Calculated properties

| Formula | Space group | System | Theory | Remark | Result |
|---|---|---|---|---|---|
| Hg2Cd2S3Te | No. 99 | - | DFT (LDA) | - | density of states within about 0.2 eV of the Fermi level 0.187 states/eV per atom |
| CoAg2Cu2 | No. 139 | - | mTASK | - | density of states within about 0.2 eV of the Fermi level 0.373 states/eV per atom; spin polarisation near the Fermi level -33.79 %; largest spin moment on one atom 2.013 μB |
| Hf2Ge | No. 140 | - | vdW-DF3-opt1 | - | density of states within about 0.2 eV of the Fermi level 0.405 states/eV per atom |
| Ni2CuAl | P4/mmm | - | DFT-HSE06 | - | density of states within about 0.2 eV of the Fermi level 0.165 states/eV per atom; mean Fermi velocity 7.375 10⁵ m/s |
| Sr6In2O | Fm-3m | +1% uniaxial strain along [111] | DFT (LDA) | - | density of states within about 0.2 eV of the Fermi level 1.236 states/eV per atom |
| BaMg2LaFe | No. 123 | +2% biaxial strain parallel to (001), zero out-of-plane strain | AM05 | - | density of states within about 0.2 eV of the Fermi level 0.906 states/eV per atom |
| UCo2P2 | No. 129 | - | LDA+SOC | - | density of states within about 0.2 eV of the Fermi level 1.882 states/eV per atom; largest spin moment on one atom 0.961 μB; largest orbital moment on one atom, in size 1.637 μB |
| CoNiRu | No. 156 | - | DFT-PBEsol | - | density of states within about 0.2 eV of the Fermi level 1.447 states/eV per atom; mean Fermi velocity 2.966 10⁵ m/s; spin polarisation near the Fermi level -18.39 %; largest spin moment on one atom 1.370 μB |
| Cu2HgSnSTe3 | Cm | +1% uniaxial strain along [010] | BEEF-vdW | - | density of states within about 0.2 eV of the Fermi level 0.071 states/eV per atom |
| Ga4N2PAs | No. 8 | - | DFT-PBEsol | - | density of states within about 0.2 eV of the Fermi level 0.115 states/eV per atom |
| MgMnIrPt | No. 216 | - | HSEsol | not the ground state | density of states within about 0.2 eV of the Fermi level 0.303 states/eV per atom; spin polarisation near the Fermi level 13.84 %; shear modulus (Hill average) 79.11 GPa; Young's modulus (Hill average) 206.3 GPa; elastic constant C11 234.5 GPa; elastic constant C12 146.3 GPa |
| Cu5Zn4In | P4/mmm | +1.6% uniaxial strain along [110], other dimensions held | r2SCAN+SOC | - | density of states within about 0.2 eV of the Fermi level 0.224 states/eV per atom |